Crystal  Case  Functional  Remark  ETS(covered) − ETS(clean), both relative to the gas phase [eV]
HCOOH* dissociation into HCO* and OH* on Mo(110) with 1.7 preadsorbed C6H6 per nm²  lateral cell area: 1.75 nm²  rev-vdW-DF2  this method missed its lab check on clean surfaces' barriers; the clean surface's cell may differ in width  -0.09